compound, system, method, remark, ⁷¹Ga quadrupole coupling constant (C_Q) [MHz]
low-density non-crystalline InGaZnO4 (mass density 5.53 g/cm³), "Ga atom (bonded to 3 O and 1 H; to 4 O without the defect; 1.72 Å from the defect) at an O vacancy holding one H (charge +1; as H on metal; the missing O was bonded to 1 In and 2 Ga; nearest metals Ga at 1.8 Å, Ga at 1.8 Å, In at 2.2 Å, Zn at 3.4 Å and In at 3.4 Å)", LAK on r2SCAN geometries, such values missed their lab check; a learned potential made the glass, 24.8